First-principles data

missing O atom near the interface of amorphous HfO2 with amorphous Al2O3 (1.7 Å into the amorphous HfO2 from interface 2, at a site bonded to 1 Al + 2 Hf) was studied in r²SCAN (remark: one site in one model; the glass itself may hold the carrier; includes a wider rearrangement of the stack; the carrier is trapped on other atoms nearby; not converged with the cell's size; the same calculation in HSE06 missed its lab check), where its ε(+1/0) − E_VBM, a-HfO2 equals 4.17 eV.